Simulation summary

a-Ta2O5, point defect Ni_i, mean of the individual site values by r2SCAN meta-GGA (remark: the same calculation in HSE06 failed its lab check; a learned potential made the glass) => transition level above valence band (+4/+3) 0.16 eV, transition level above valence band (+4/+2) 0.34 eV